When Mg4 S1 Te3 (Cm, No. 8) (biaxially strained by +1% in the (001) plane) is calculated with PBEsol+D3(BJ), the total energy per atom referenced to zero strain is 0.747 meV atom⁻¹ and the half-trace of the in-plane stress tensor (compression negative) is 0.417 GPa.
When Ba2LaRuO6 (P-1) is calculated with hybrid DFT (HSE06) (remark: not the ground state; without LO-TO splitting), the highest Γ-point phonon frequency is 759 cm⁻¹.
We ran hybrid DFT (HSE06) on Mg2CdZnSe4 (P-4m2) (+1% biaxial strain in the (110) plane) and found that its calculated bandgap is 2.60 eV.
When Mg2 O1 S1 (Pmmn, No. 59) (biaxially strained by +1.6% in the (001) plane) is calculated with HSE06+BSE, the RI at 589 nm (incl. excitons) is 2.284.
We ran HSE12 on Sr2CuO3 (Immm) and found that its lowest ω_opt(Γ) (< 0 if imaginary) is 118.3 cm⁻¹.
When Pb2 Se1 Te1 (P4/nmm, No. 129) (biaxially strained by +2.4% in the (001) plane) is calculated with HISS, the lowest ω_opt(Γ) (< 0 if imaginary) is -64.48 cm⁻¹.
We ran LDA+U on Mg2HgZn2Se5 (I-4m2) and found that its cell volume per atom is 24.2 Å^3/atom.
When Au2 Ga2 Se3 Te1 (C2, No. 5) is calculated with hybrid DFT (HSE06), the average distance from the Au site to its 4 nearest neighbors is 2.736 Å.
When As2 In4 N1 P1 (Cm, No. 8) (+2% [001] uniaxial strain) is calculated with HISS+SOC, the cell volume per atom is 23.7 Å^3/atom.
When N4 Nb1 V1 Zr2 (P3m1, No. 156) is calculated with vdW-DF (remark: doubtful: the average over energy may be far from the value at the Fermi level itself, and can even change the other way), the electronic DOS in a window of about ±0.2 eV centered on the Fermi energy is 0.421 states/eV per atom.
We ran TASK on cubic spinel Ge3N4 (+3% [111] uniaxial strain) and found that its calculated minimum direct band gap is 2.812 eV.
We ran DFT (PBEsol) on Cr1 V3 (Fm-3m, No. 225) and found that its electronic DOS in a window of about ±0.4 eV centered on the Fermi energy is 1.362 states/eV per atom, its highest zone-center phonon frequency of the computed cell is 301.0 cm⁻¹ and its enthalpy of mixing ΔH_mix with respect to pure Im-3m vanadium and Im-3m chromium is -35.15 meV atom⁻¹.
We ran PET-OMAD-S (machine-learned potential) on Ge1 Si2 (Imma, No. 74) (biaxially strained by -2% in the (001) plane) and found that its total energy per atom referenced to zero strain is 7.090 meV atom⁻¹ and its half-trace of the in-plane stress tensor (compression negative) is -2.805 GPa.
When Cu3ZnO4 (P-43m) is calculated with DFT (r2SCAN), the K0 is 154 GPa.
When As1 Bi2 Ca4 Cu2 Sb1 (Cm, No. 8) is calculated with PET-MAD-S 1.6 (machine-learned potential) (remark: without LO-TO splitting), the highest Γ-point phonon frequency is 246 cm⁻¹.
When Bi1 O2 S2 Sb1 (Cmcm, No. 63) is calculated with hybrid DFT (HSE06), the hole conductivity effective mass (directional harmonic mean) is 0.685 m_e.
When Li2SnI4 (C2/m) is calculated with DFT (PBEsol), the lowest ω_opt(Γ) (< 0 if imaginary) is 14.63 cm⁻¹, the average electronic part of the relative permittivity is 5.257 and the long-wavelength refractive index n∞ averaged over polarisation directions is 2.293.
When Nb2WMo (Fm-3m) is calculated with PET-MAD-S 1.6 (machine-learned potential), the formation energy from the elements is -0.04 eV per atom.
When Ge2 S1 Te3 (Cm, No. 8) is calculated with HSE06+D3(BJ), the cell volume per atom is 30.6 Å^3/atom.
When Al1 Fr1 Te2 (P6_3/mmc, No. 194) is calculated with mBEEF, the hole conductivity effective mass (directional harmonic mean) is 0.537 m_e.
When Ge2 Hg1 Ni1 Y1 (I-4m2, No. 119) (biaxially strained by +2.25% in the (001) plane) is calculated with DFT (r2SCAN), the lattice parameter a is 4.231 Å, the c-axis length is 10.61 Å, the density ρ is 8.631 g/cc, the average nearest-neighbour interatomic distance is 2.637 Å, the min. Hg–1NN distance is 2.561 Å and the longest Hg–X distance (X = first-shell neighbor) is 2.561 Å.
When I6 Rb1 Sb1 Zn1 (P312, No. 149) is calculated with MACE-MPA-0 (machine-learned potential) (remark: without LO-TO splitting), the highest Γ-point phonon frequency is 160 cm⁻¹.
When As1 Ga3 In1 P1 Sb2 (Pm, No. 6) is calculated with PET-OMAD-S (machine-learned potential), the cell volume per atom is 26.1 Å^3/atom.
When Cd3 Hg1 Se6 Zn2 (P3m1, No. 156) is calculated with PET-OMat-S (machine-learned potential), the elastic constant C44 is 16.32 GPa, the νH is 0.329, the vL (polycrystal) is 3.530 km/s, the polycrystalline transverse sound velocity is 1.783 km/s and the Debye temperature (elastic) is 196.2 K.